{"formula": "SrLaNi2Sb2", "sg": "P-3m1, trigonal", "xc": "r2SCAN meta-GGA", "g(E_F) [per eV per atom]": 0.32}
{"formula": "Ca2PdPt2", "sg": "C2/c, monoclinic", "xc": "r2SCAN meta-GGA", "width of the energy range where the principal components of Re ε differ in sign [eV]": 0.00, "average imaginary part of the interband relative permittivity (800–2500 nm)": 25}
{"formula": "Na3Mg2MoO6", "sg": "C2/m, monoclinic", "xc": "HSE06 hybrid DFT", "calculated smallest direct band-gap energy E_g,dir [eV]": 2.02}
{"formula": "SrCuSF", "sg": "P4/nmm", "xc": "r2SCAN meta-GGA", "mean Bader effective charge Q_B of Sr [e]": 1.62, "mean Bader effective charge Q_B of Cu [e]": 0.42, "mean Bader effective charge Q_B of S [e]": -1.18, "mean Bader effective charge Q_B of F [e]": -0.86}
{"formula": "Sr2Ag3Zn4Sn", "sg": "P-4m2, tetragonal", "xc": "r2SCAN meta-GGA", "optical reflectivity R at 450 nm [%]": 64, "optical reflectivity R at 550 nm [%]": 73, "optical reflectivity R at 633 nm [%]": 69, "optical reflectivity R at 650 nm [%]": 68}
{"formula": "Ta3Cr", "sg": "P4/mmm, tetragonal", "xc": "r2SCAN meta-GGA", "ρλ product along the least favorable axis [×10⁻¹⁶ Ω m²]": 12.3}
{"formula": "IrAsS", "sg": "Pmn21, orthorhombic", "xc": "r2SCAN + SOC", "r2SCAN E_g w/ SOC [eV]": 1.05}
{"formula": "Ba2LaAg5S6", "sg": "C2/m", "xc": "r2SCAN meta-GGA", "stiffness matrix element C11 [GPa]": 74.3, "stiffness matrix element C12 [GPa]": 39.5, "stiffness matrix element C13 [GPa]": 39.6, "stiffness matrix element C22 [GPa]": 96.6, "stiffness matrix element C23 [GPa]": 36.0, "stiffness matrix element C33 [GPa]": 104}